[transition-state theory on rev-vdW-DF2//r2SCAN+rVV10] bare W(110), reaction [C4H10Si]H* + HfCl4 → [C4H10Si]HfCl3* + HCl at a full inhibitor layer of butylsilane (bound by SiH3(nBu) → SiC4H11* + ½ H2; 4.7 per nm²), less one molecule per cell,, 1.48 nm² cell, gas at 10 Pa (remark: not checked against measurements; from a constrained structure, not a true saddle; the reference layer relaxed to a lower form; the top may be a constrained point on the way into the layer; with estimated vibrations): log10 of the site-normalised net rate (s⁻¹) at 150 °C, parallel reactions not considered = -1.5, log10 of the site-normalised net rate (s⁻¹) at 250 °C, parallel reactions not considered = -1.4, log10 of the site-normalised net rate (s⁻¹) at 350 °C, parallel reactions not considered = -1.3
[rev-vdW-DF2//r2SCAN+rVV10] clean Rh(111) surface, reaction Hf(NMe2)4 → C8H23HfN4* + H* (by C-H scission; Hf(NMe2)4 = tetrakis(dimethylamido)hafnium) at a full inhibitor layer of butanethiol (bound by BuSH → C4H9S* + ½ H2; 7.0 per nm²), less one molecule per cell,, 0.99 nm² periodic slab model (remark: not checked against measurements; a surface atom is drawn up, over an unknown barrier; from a constrained structure, not a true saddle; its electronic state is in doubt; r2SCAN+rVV10's magnetism here may be an artefact; the reference layer relaxed to a lower form): ETS relative to the separated reactants = 3.85 eV, reaction barrier from the adsorbed state = 4.43 eV, increase in TS energy caused by the inhibitor, relative to the uninhibited surface, each at its best site = 6.70 eV
[transition-state theory on optB88-vdW//r2SCAN+rVV10] (110)-oriented Mo with a (2×1) superstructure of O in threefold hollows (one O per two surface Mo atoms), MoO2Cl2 adsorbed on a full inhibitor layer of (dimethylamino)trimethylsilane (bound by SiMe3(NMe2) → SiC3H9* + C2H6N*; 1.1 per nm²), less one molecule per cell,, 1.82 nm² periodic slab model (remark: not checked against measurements; with estimated vibrations): Arrhenius activation energy of molecular desorption at 400 °C = 2.28 eV, decadic logarithm of the molecular desorption rate constant in s⁻¹ at 250 °C = -4.1, decadic logarithm of the molecular desorption rate constant in s⁻¹ at 400 °C = 0.8, decadic logarithm of the molecular desorption rate constant in s⁻¹ at 550 °C = 3.9
[transition-state theory on r2SCAN+rVV10] a-HfO2 (6.7 OH/nm²) bearing O-MoH(C5H5)2* formed by O-H* + Cp2MoH2 → O-MoH(C5H5)2* + H2, reaction MoH(C5H5)2* + H2 → MoH2(C5H5)* + CpH, 1.19 nm² supercell, gas pressure 10 Pa (remark: not checked against measurements; a lower path may exist; one patch of a glass that a learned potential made; the reference surface relaxed to a lower form; with estimated vibrations): log10 of the site-normalised net rate (s⁻¹) at 150 °C, parallel reactions not considered = -16.1, log10 of the site-normalised net rate (s⁻¹) at 250 °C, parallel reactions not considered = -12.2, log10 of the site-normalised net rate (s⁻¹) at 350 °C, parallel reactions not considered = -9.6, log10 of the site-normalised net rate (s⁻¹) at 450 °C, parallel reactions not considered = -7.7
[transition-state theory on rev-vdW-DF2//r2SCAN+rVV10] clean Co(0001) surface, reaction C2H5O* + H2 → EtOH + H* at a full inhibitor layer of ethanol (bound by EtOH → C2H5O* + ½ H2; 5.4 per nm²), 1.47 nm² supercell, gas pressure 10 Pa (remark: r2SCAN+rVV10 missed its lab check on layers' densities and losses; a bond of the adsorbed molecule is much longer than in the gas): Arrhenius activation energy for reaction from the adsorbed state (250 °C) = 0.50 eV, log10 of the first-order rate constant for reaction of the adsorbed species, in s⁻¹, at 250 °C = 8.2
[transition-state theory on r2SCAN+rVV10] Ge(100)-(2×1):H with one H per dimer atom, reaction Si2H6 → SiH3* + SiH3*, 1.28 nm² supercell, gas pressure 10 Pa (remark: this method missed its lab check on sticking probabilities; a lower path may exist; with estimated vibrations): log10 of the forward prefactor in s⁻¹ at 250 °C, with the adsorbed state as the initial state = 13.2, log10 of the first-order rate constant for reaction of the adsorbed species, in s⁻¹, at 250 °C = -11.2
[transition-state theory on ωB97M-V//r2SCAN+rVV10] OH-terminated amorphous Al2O3 (7.2 OH per nm²) carrying O-Ru(C5H5)* formed via O-H* + RuCp2 → O-Ru(C5H5)* + CpH, reaction Ru(C5H5)* + H2 → RuH(C5H5)* + H* (with that H on an atom that held the fragment), 1.11 nm² supercell, gas pressure 10 Pa (remark: not checked against measurements; a bond of the adsorbed molecule is much longer than in the gas; one patch of a glass that a learned potential made; the product can fall back, so it assumes a further step that takes 1 s; the slab has a lower form): log10 of the site-normalised net rate (s⁻¹) at 150 °C, parallel reactions not considered = -13.8, log10 of the site-normalised net rate (s⁻¹) at 250 °C, parallel reactions not considered = -13.2, log10 of the site-normalised net rate (s⁻¹) at 350 °C, parallel reactions not considered = -12.8, log10 of the site-normalised net rate (s⁻¹) at 450 °C, parallel reactions not considered = -12.5
[r2SCAN+rVV10] clean (100) surface of TiN, reaction MoCl5 → MoCl4* + Cl* at a full inhibitor layer of acetone (bound by acetone → C3H5O* + ½ H2; 3.4 per nm²), 1.78 nm² periodic slab model (remark: not checked against measurements): reaction energy before product desorption, relative to the separated reactants = -3.64 eV
[transition-state theory on HSE06-D3(BJ)//r2SCAN+rVV10] a-Ta2O5 (4.7 OH nm⁻²) bearing Mo(cht)(CO)2* from Mo(cht)(CO)3 → Mo(cht)(CO)2* + CO, reaction Mo(cht)(CO)2* + H2 → Mo(cht)(CO)(H2)* + CO, 1.27 nm² supercell, gas pressure 10 Pa (remark: not checked against measurements; one patch of a glass that a learned potential made; the ligand could probably leave far faster unaided; the slab has a lower form; with estimated vibrations): log10 of the first-order rate constant for reaction of the adsorbed species, in s⁻¹, at 250 °C = -1.9
[transition-state theory on rev-vdW-DF2//r2SCAN+rVV10] (0001)-oriented hexagonal La2O3 with a hydroxyl-terminated surface carrying 10.0 OH sites per nm², reaction Ru(tmm)(CO)3 → RuC7H6O3* (in which the surface's O-H bond parts; Ru(tmm)(CO)3 = tricarbonyl(trimethylenemethane)ruthenium) at a full inhibitor layer of aniline (bound by aniline + OH* → C6H6N* + H2O; 3.3 per nm²), less one molecule per cell,, 1.20 nm² supercell, gas pressure 10 Pa (remark: not checked against measurements; other bonds change too; the slab has a lower form; the surface has many forms, and lower ones may exist; with estimated vibrations): log10 of the reverse rate constant in s⁻¹ at 250 °C = 5.9
[r2SCAN+rVV10] clean Pt(111) surface, reaction C4H10O3P* + H2O → BuPO3H2 + OH* at a full inhibitor layer of butylphosphonic acid (bound by BuPO3H2 → PC4H10O3* + ½ H2; 4.8 per nm²), 1.67 nm² periodic slab model (remark: this method missed its lab check on layers' densities and losses): reaction energy before product desorption, relative to the separated reactants = 0.68 eV
[optB88-vdW//r2SCAN+rVV10] clean Cu(111) surface, reaction Hf(NMe2)4 → C8H23HfN4* + H* (by C-H scission; Hf(NMe2)4 = tetrakis(dimethylamido)hafnium) at a full inhibitor layer of octylphosphonic acid (bound by OctPO3H2 → PC8H18O3* + ½ H2; 5.4 per nm²), 1.48 nm² periodic slab model (remark: not checked against measurements; a structure isn't fully relaxed; a surface atom is drawn up, over an unknown barrier; from a constrained structure, not a true saddle; its electronic state is in doubt; the inhibitors move aside, over an unknown barrier): ETS relative to the separated reactants = 4.21 eV, reaction barrier from the adsorbed state = 4.96 eV
[transition-state theory on HSE06-D3(BJ)//r2SCAN+rVV10] amorphous MoO3 surface bearing 4.1 OH groups per square nanometer, a model of the native oxide on Mo metal, H2 adsorbed on a full inhibitor layer of bis(dimethylamino)dimethylsilane (bound by SiMe2(NMe2)2 + H* → SiC4H12N* + C2H7N; 2.0 per nm²), 1.46 nm² supercell, gas pressure 10 Pa (remark: r2SCAN+rVV10 missed its lab check on layers' densities and losses; one patch of a glass that a learned potential made): log10 of the equilibrium fractional coverage by the intact molecule at 250 °C, ignoring reactions = -7.4
[transition-state theory on ωB97M-V//r2SCAN+rVV10] β-Si3N4(0001) with Si-H and NH surface densities of 6.0 and 6.0 nm⁻², bis(cyclopentadienyl)ruthenium adsorbed, 1.50 nm² periodic slab model (remark: not checked against measurements): Arrhenius activation energy of molecular desorption at 250 °C = 0.64 eV, decadic logarithm of the molecular desorption rate constant in s⁻¹ at 150 °C = 9.0, decadic logarithm of the molecular desorption rate constant in s⁻¹ at 250 °C = 10.5, decadic logarithm of the molecular desorption rate constant in s⁻¹ at 350 °C = 11.5, decadic logarithm of the molecular desorption rate constant in s⁻¹ at 450 °C = 12.2
[optB88-vdW//r2SCAN+rVV10] a-Si2N2O with mixed termination (1.7 NH2 + 3.4 OH + 3.4 NH per nm²), reaction O-[C3H9Si]* + Hf(NMe2)4 → O-Hf(NMe2)3* + [C3H9Si]NMe2 (Hf(NMe2)4 = tetrakis(dimethylamido)hafnium) at a full inhibitor layer of (dimethylamino)trimethylsilane (bound by SiMe3(NMe2) + H* → SiC3H9* + C2H7N; 2.5 per nm²), 1.18 nm² periodic slab model (remark: not checked against measurements; an unconfirmed saddle; its edge-sharing tetrahedra may be unusually reactive; one patch of a glass that a learned potential made; the slab has a lower form): ETS relative to the separated reactants = 1.64 eV, reaction barrier from the adsorbed state = 2.57 eV
[HSE06-D3(BJ)//r2SCAN+rVV10] amorphous WO3 with 4.1 OH per nm² (a model of tungsten's native oxide), carrying the product of O-H* + Ru(cymene)(chd) → O-Ru(chd)(cymene·H)*, H2 adsorbed, 1.46 nm² periodic slab model (remark: not checked against measurements; one patch of a glass that a learned potential made): non-dissociative adsorption energy (negative if bound) = -0.09 eV
[transition-state theory on rev-vdW-DF2//r2SCAN+rVV10] θ-TaN(0001), with a full layer of NH in the places of the next N, reaction N-H* + Ru(EtCp)2 → N-Ru(EtCp)* + EtCpH (Ru(EtCp)2 = bis(ethylcyclopentadienyl)ruthenium), 0.89 nm² supercell, gas pressure 10 Pa (remark: this method missed its lab check on sticking probabilities; a structure isn't fully relaxed; crowded by its periodic images; its electronic state is in doubt): log10 of the site-normalised net rate (s⁻¹) at 150 °C, parallel reactions not considered = -28.7, log10 of the site-normalised net rate (s⁻¹) at 250 °C, parallel reactions not considered = -23.2, log10 of the site-normalised net rate (s⁻¹) at 350 °C, parallel reactions not considered = -19.4, log10 of the site-normalised net rate (s⁻¹) at 450 °C, parallel reactions not considered = -16.7
[transition-state theory on optB88-vdW//r2SCAN+rVV10 (no better than guessing on published processes)] bare Mo(110) versus aminated monoclinic HfO2(001), with 3.8 bridging NH2 and 3.8 bridging OH per nm², initial uptake of MoOCl4 with no inhibitor, 10 Pa precursor partial pressure (remark: r2SCAN+rVV10 missed its lab check on sticking probabilities; first steps on ideal surfaces, not a film's selectivity; the slab has a lower form; this approach missed its lab check on selectivity; uptake on Mo(110) may be too high; uptake on nitrided HfO2 is rough): log10 of the uptake rate on Mo(110) over that on nitrided HfO2 (250 °C) = 0.0, log10 of the uptake rate on Mo(110) over that on nitrided HfO2 (400 °C) = 0.2, log10 of the uptake rate on Mo(110) over that on nitrided HfO2 (550 °C) = 0.4
[r2SCAN+rVV10] clean Ru(0001) surface, reaction C7H5O* + H2 → benzaldehyde + H* at a full inhibitor layer of benzaldehyde (bound by benzaldehyde → C7H5O* + ½ H2; 2.5 per nm²), 1.57 nm² periodic slab model (remark: this method missed its lab check on layers' densities and losses; includes a rearrangement of the surface): reaction barrier from the adsorbed state = 0.07 eV
[optB88-vdW//r2SCAN+rVV10] amorphous SiO2 with 4.1 OH/nm², reaction O-[C10H23Si]* + HfCp(NMe2)3 → O-Hf(C5H5)(NMe2)2* + [C10H23Si]NMe2 (HfCp(NMe2)3 = (cyclopentadienyl)tris(dimethylamido)hafnium) at a full inhibitor layer of (dimethylamino)dimethyl(octyl)silane (bound by SiMe2(nOct)(NMe2) + H* → SiC10H23* + C2H7N; 2.8 per nm²), less one molecule per cell,, 1.45 nm² periodic slab model (remark: not checked against measurements; one patch of a glass that a learned potential made; the reference layer relaxed to a lower form; the slab has a lower form): ETS relative to the separated reactants = 1.76 eV, reaction barrier from the adsorbed state = 2.98 eV, reaction energy before product desorption, relative to the separated reactants = 0.54 eV, ΔE, separated reactants → separated products = 0.11 eV
[r2SCAN+rVV10] wurtzite CoO(0001) with 5.7 bridging OH per nm² (a model of cobalt's native oxide), reaction [C4H9O3P]H* + Hf(NMe2)4 → [C4H9O3P]Hf(NMe2)3* + HNMe2 (Hf(NMe2)4 = tetrakis(dimethylamido)hafnium) at a full inhibitor layer of butylphosphonic acid (bound by BuPO3H2 → PC4H10O3* + H*; 2.8 per nm²), 1.40 nm² cell (remark: not checked against measurements; a chelated product may be lower; a surface atom is drawn up, over an unknown barrier): reaction energy before product desorption, relative to the separated reactants = -2.20 eV, ΔE, separated reactants → separated products = -1.35 eV
[rev-vdW-DF2//r2SCAN+rVV10] OH/H-terminated Si0.5Ge0.5(100) (Si-OH and Ge-H on every dimer, alternating from side to side along the row), reaction Ge-H* + MoO2Cl2 → Ge-(MoO2Cl2·H)*, 1.22 nm² periodic slab model (remark: not checked against measurements; one random arrangement of the alloy): reaction energy before product desorption, relative to the separated reactants = -0.52 eV